Computed values

[DFT-PBE] hexagonal Pt2Si (P-62m): magnetic moment = 0.0 μB/atom
[DFT (r2SCAN)] LaPtCu4 (F-43m): magnetic moment = 0.0 μB/atom
[rev-vdW-DF2] monoclinic SCl8 (Cm): magnetic moment = 0.0 μB/atom
[DFT (r2SCAN)] Lu12Pd7 (Im-3): magnetic moment = 0.2 μB/atom
[r²SCAN+rVV10] Pd3I2O12 (C2): magnetic moment = 0.0 μB/atom
[r²SCAN+rVV10] tetragonal Hg2CdZnSe4 (I-42m): magnetic moment = 0.0 μB/atom
[DFT (r2SCAN)] tetragonal Lu4HfTl3 (I4/mcm): magnetic moment = 0.1 μB/atom
[DFT (r2SCAN)] hexagonal Zr3Ti3B2S4 (P-6m2): magnetic moment = 0.0 μB/atom
[r²SCAN+rVV10] Sc2CCl2 (R-3m): magnetic moment = 0.0 μB/atom
[hybrid DFT (HSE06)] monoclinic Y2HfO5 (Cm): magnetic moment = 0.0 μB/atom
[r²SCAN+U] LiMnAsO4 (Cmcm): magnetic moment = 0.0 μB/atom
[r²SCAN+D4] rhombohedral Ge3SbTe2 (R3m): magnetic moment = 0.0 μB/atom
[DFT (r2SCAN)] Mg2TiO4 (R-3): magnetic moment = 0.0 μB/atom
[DFT (r2SCAN)] tetragonal RbTaF6 (P42/mcm): magnetic moment = 0.0 μB/atom
[r²SCAN+U] monoclinic Ga2Cr3O8 (C2/m) (remark: the magnetic order is undecided): magnetic moment = 0.6 μB/atom
[DFT (r2SCAN)] Th5Ir2In4 (Pbam): magnetic moment = 0.0 μB/atom
[DFT (r2SCAN)] HfMn6Ga2Ge4 (P6/mmm): magnetic moment = 1.0 μB/atom
[DFT (r2SCAN)] monoclinic Ca2AgBiS4 (P21/m): magnetic moment = 0.0 μB/atom
[r²SCAN+rVV10] rhombohedral Rb2PbCr2O8 (R-3m): magnetic moment = 0.0 μB/atom
[r²SCAN+D4] monoclinic Se2S10 (C2/m): magnetic moment = 0.0 μB/atom
[r²SCAN+rVV10] tetragonal Pb5Bi2O8 (I4/mmm): magnetic moment = 0.0 μB/atom
[DFT (r2SCAN)] trigonal CaMg5P4 (P-3m1): magnetic moment = 0.0 μB/atom
[r²SCAN+U] rhombohedral Li3Co4O8 (R-3m): magnetic moment = 0.0 μB/atom
[DFT (r2SCAN)] KLuSe2 (Fd-3m): magnetic moment = 0.0 μB/atom
[r²SCAN+rVV10] K2ScInSe4 (P2/m): magnetic moment = 0.0 μB/atom
[DFT (r2SCAN)] K2LiTlBi2 (Ibam): magnetic moment = 0.0 μB/atom
[r²SCAN+U] rhombohedral KFeO2 (R32): magnetic moment = 0.0 μB/atom
[hybrid DFT (HSE06)] tetragonal SrAg2SiSe4 (I-42m): magnetic moment = 0.0 μB/atom
[DFT (r2SCAN)] rhombohedral KAgBi2Se4 (R-3m): magnetic moment = 0.0 μB/atom
[DFT (r2SCAN)] tetragonal HfNi2Pt (P4/mmm): magnetic moment = 0.0 μB/atom
[DFT (r2SCAN)] SrCaCu2N2 (P-4m2): magnetic moment = 0.0 μB/atom
[DFT-PBE] vysotskite (PdS) (P42/m): magnetic moment = 0.0 μB/atom